Simulation summary

Task: estimate the LAK on r2SCAN geometries result for an O atom (bonded to 2 In and 2 Zn; 3.56 Å from the defect) at an O vacancy holding two H (charge +2; as one H on metal and a hydroxyl; the missing O was bonded to 4 In; nearest metals In at 2.0 Å, In at 2.2 Å, In at 2.3 Å, In at 2.5 Å and Ga at 3.5 Å) in In-Ga-Zn oxide (amorphous, 3:1:2 metal atomic ratio) (remark: such values missed their lab check; a learned potential made the glass; includes a lasting rearrangement of the glass).
Answer: ¹⁷O quadrupole coupling constant (C_Q) 1.91 MHz